Formula & System & Functional & Lattice constant a [Å] & Lattice constant c [Å] & Mean distance from the doped site to its 4 nearest neighbours [Å] & Change in volume per atom [%] \\
\hline
chalcopyrite CuBS$_{2}$ & zinc atom occupying a copper lattice site, 1/10 substitution & r2SCAN & 5.002 & 9.034 & 2.309 & 0.495 \\